DFT results

| Crystal | Symmetry | Method | Result |
|---|---|---|---|
| WMgEu₂O₆ | #87 | r²SCAN | Eu-projected spin moment magnitude from a calculation with spin-orbit coupling 6.61 μ_B; W-projected spin moment magnitude from a calculation with spin-orbit coupling 0.16 μ_B; total m_s (with SOC) 13.94 μB per formula unit |
| KOs2O6 | P-1 | r²SCAN | Os-projected spin moment magnitude from a calculation with spin-orbit coupling 0.19 μ_B |
| Eu₂PI | #166 | r2SCAN+rVV10 | Eu-projected spin moment magnitude from a calculation with spin-orbit coupling 6.76 μ_B; total m_s (with SOC) 13.95 μB per formula unit |
| UScF₆ | #225 | r2SCAN+U | U-projected spin moment magnitude from a calculation with spin-orbit coupling 2.39 μ_B; total m_s (with SOC) 2.91 μB per formula unit |
| Ta₂CuO₆ | #71 | r²SCAN | Cu-projected spin moment magnitude from a calculation with spin-orbit coupling 0.66 μ_B |
| NpBi₂O₆ | #58 | r²SCAN | Np-projected spin moment magnitude from a calculation with spin-orbit coupling 0.81 μ_B; total m_s (with SOC) 0.93 μB per formula unit |
| HgCo(SCN)4 | I-4 | r²SCAN | Co-projected spin moment magnitude from a calculation with spin-orbit coupling 2.40 μ_B; total m_s (with SOC) 3.00 μB per formula unit |
| GdSeAt | #59 | r2SCAN+rVV10 | Gd-projected spin moment magnitude from a calculation with spin-orbit coupling 6.96 μ_B |